Crystal	System	Method	Remark	Cu 2p3/2 core-electron binding energy (CEBE) from E$_{F}$ on a scale anchored to one measured line [eV]	Binding energy offset of the copper 2p3/2 photoemission peak from the substrate's own peak [eV]	Initial-state contribution to the Cu 2p3/2 core-level shift relative to the substrate peak [eV]	Final-state (screening) contribution to the Cu 2p3/2 binding energy shift from the substrate line [eV]
bare (111)-oriented copper surface	surface Cu atom (bonded to 9 Cu, and to I and Hf of the adsorbate; 0.1 Å above the adsorbate-free surface's top heavy atom; one of 3 alike) beside intact adsorbed HfI4, adsorbed at an areal density of 1.14/nm²	r2SCAN ΔSCF on r2SCAN+rVV10 geometries	its lab check passed, but had no case like this	932.72	-0.08	-0.15	0.07